compound	space group	case	functional	remark	result
SrCa3Po4	Pm-3m, cubic	-	r2SCAN meta-GGA	-	electron band mass 0.36 m_e
LuCu2O4	I4_1/a, tetragonal	under uniaxial strain of -2% in the [001] direction	r2SCAN meta-GGA	-	lattice constant a 5.614 Å; unit-cell parameter c 9.319 Å; density ρ 8.277 g/cm^3; average nearest-neighbor distance 1.938 Å; shortest O–neighbor distance in the first coordination shell 1.876 Å; longest O bond length in the first coordination shell 1.880 Å
V3Rh2	C2/c, monoclinic	-	r2SCAN meta-GGA	-	formation energy from the elements -0.25 eV/atom
Ni3Cu3Ga2	Pmmm, orthorhombic	+1.5% biaxial strain parallel to (010)	HSE06 hybrid DFT	-	DOS within ~0.2 eV of EF 0.196 states/eV per atom
MgIn2ZrN4	Pmm2, orthorhombic	-	LAK	-	computed lowest direct bandgap 1.540 eV
Ba4BiO6	R-3c, rhombohedral	+1.2% biaxial strain parallel to (10-10)	HSE06 hybrid DFT	-	volume per atom 19.2 Å^3/atom
Hf2SnV2Se10	P-3m1, trigonal	-	PBEsol+SOC	-	computed band-gap energy 0.00 eV
YCuO3	Pbcm, orthorhombic	-	r2SCAN meta-GGA	-	formation energy from the elements -2.34 eV/atom
SnSi8C	R3m, rhombohedral	-	DFT (PBEsol)	-	volume per atom 19.2 Å^3/atom
FeNi5Al	P4/mmm	-	PBEsol+SOC	not the ground state	net magnetic moment μ 0.00 μB/atom
Co3PtN	P-4m2, tetragonal	-	DFT (PBEsol)	not the ground state	volume per atom 10.4 Å^3/atom
W8Re	I4/mmm	-	DFT (PBEsol)	without LO-TO splitting	maximum zone-center phonon frequency (no LO-TO splitting) 199 1/cm